DFT results

r2SCAN+D3(BJ) gives Te$_{2}$O$_{2}$SeS in Pm, monoclinic a calculated E$_{gap}$ of 1.63 eV.
MACE-MPA-0 (machine-learned potential) gives Ag$_{5}$PdAl in P1, triclinic (at p = 4 GPa) a cell volume per atom of 16.5 Å3/atom.
HSEsol gives Fe$_{13}$Ge$_{3}$ in Pm-3m, cubic a calculated E$_{gap}$ of 0.00 eV.
PET-OMAD-S (machine-learned potential) predicts that K$_{4}$Au$_{2}$PBi in Amm2, orthorhombic has a lowest Γ-point phonon frequency excluding acoustic modes (imaginary reported as negative) of 31.55 cm-1.